Calculated properties

| formula | symmetry | method | result |
|---|---|---|---|
| Ir3RuLa2As4 | P-4m2, No. 115 | r2SCAN | shear elastic modulus 70.3 GPa; modulus of elasticity in tension 184 GPa; Poisson ratio 0.31; density 11.2 g cm⁻³; bulk modulus −V(∂P/∂V) 162 GPa; universal anisotropy index A^U 0.04 |
| Ni6BP2 | P-62m, No. 189 | r2SCAN | 3d-projected electron count per Ni site in the occupied bands 8.8; centre of gravity of the occupied Ni 3d states with respect to the Fermi energy -2.70 eV; 2p-projected electron count per B site in the occupied bands 2.8; centre of gravity of the occupied B 2p states with respect to the Fermi energy -4.95 eV; 3p-projected electron count per P site in the occupied bands 3.8; centre of gravity of the occupied P 3p states with respect to the Fermi energy -6.06 eV |